Within r2SCAN, Mn11Pb2As6 [P-3m1, no. 164] is found to have a net magnetic moment μ of 0.0 μ_B/atom.